Q: What does Boltzmann equation in r2SCAN+U give for Mn2AgLaSr3O9 [P3, #143]?
A: The share of the lattice thermal conductivity that is tunnelling between modes at 300 K by the Boltzmann equation in r2SCAN+U is 29.26 % and the mean width of the phonons, as a share of their frequency, in r2SCAN+U at 300 K is 2.7 %.

Task: estimate the r2SCAN+rVV10 result for Mn2YPbTe8 [Pmma, #51].
Answer: net moment 0.00 μB per atom